Within r²SCAN+D3(BJ), a neutral Te-on-Se antisite (site 4 of 6) in Hf4SSe6Te (Cm) (36-atom cell) is found to have a mean outward NN displacement Δr around the defect of 0.046 Å and a largest host-atom relaxation distance of 0.048 Å.
Within MACE-MPA-0 (machine-learned potential), WMoCr (P4/nmm) is found to have an elastic modulus C44 of 84.85 GPa, a Poisson's ratio (Hill) of 0.336, a longitudinal sound velocity vl (polycrystalline) of 5.987 km s⁻¹, a polycrystalline shear wave velocity of 2.974 km s⁻¹ and a Debye characteristic temperature from elastic data of 406.7 K.
The neutral N vacancy (V_N) (site 6 of 8) in In4GaAl3N8 (Cm) (32-atom host supercell, chemical potentials taken from the elemental phases) was studied in SCAN+rVV10 (remark: doubtful: it includes the strain energy of another functional's geometry), where its E_f equals 2.04 eV.
A (110) slab of TaMo (P4mm) (thickness t = 4.5 Å) was studied in r²SCAN, where its work function Φ equals 4.54 eV.